[DD-r²SCANH with spin-orbit coupling] Ga₂MgSiN₄ (I-42m): smallest vertical gap relative to the band gap E_g, both from DD-r2SCANH = 0.17 eV
[DFT-HSE06] Cu2ZnSiSe4 (I-42m): calculated bandgap energy = 1.6 eV [expt.: Cu2ZnSiSe4 (wurtz-stannite, Pmn21): band gap = 2.15 eV (indirect, E perpendicular to c, extrapolated to 0 K)]
[r²SCAN+rVV10] Tb₅SbTe₅ (C2/m): volume per atom = 32 Å^3/atom
[HSEsol] antifluorite Rb₂Te: high-frequency dielectric constant = 3.20, min. optical phonon freq. (Γ point) = 73 1/cm, highest Γ-point phonon frequency including LO–TO splitting = 112 1/cm